With r2SCAN+SOC, we obtain for the (11-20) surface of Ga3Al2PSb4 (R3m) (8.5 Å film) a conduction band minimum below the vacuum level of 4.00 eV.

With r2SCAN+D3(BJ)-ATM, we obtain for the ThCd$_{2}$ (11$\bar{2}$0) surface (No. 191) (5.0 Å thin film) (remark: doubtful) a density of states within about 0.2 eV of the Fermi energy of 1.065 states/eV per atom.

Experimentally, CaRuO3 (Pnma) has a Debye temperature of 370 K (calorimetric, from low-temperature T^3 term, 3 to 10 K). With r2SCAN, we obtain for CaRuO$_{3}$ (No. 167) (remark: doubtful) a stiffness matrix element C44 of 16.26 GPa, a maximum atom-resolved spin moment of 1.264 μ_B, a Hill-averaged Poisson ratio of 0.402, a longitudinal sound speed in the polycrystalline material of 6.740 km/s, a polycrystalline shear wave velocity of 2.724 km/s and a Debye temperature from elastic constants of 407.8 K.

Calculations on a zinc substitutional on magnesium in BaCa$_{2}$Mg (No. 123) (1/8 substitution) with PET-MAD-S 1.6 (machine-learned potential) yield an energy of substitution of -0.15 eV.

With PET-MAD-S 1.6 (machine-learned potential), we obtain for Na4GaI5 (C2/m) a ΔE$_{f}$ of -1.35 eV atom⁻¹.

With HSEsol, we obtain for Ta4Se3S5 (Cm) a density of states within about 0.4 eV of the Fermi energy of 0.366 states/eV per atom.

Calculations on the Tb$_{2}$Ni$_{2}$Sn (100) surface (No. 127) (3.6 Å thin film) with r2SCAN yield a work function φ of 2.77 eV.

With PBEsol, we obtain for the α-CuAlBr$_{4}$ (101) surface (No. 112) (15.0 Å thin film) an IP of 5.64 eV.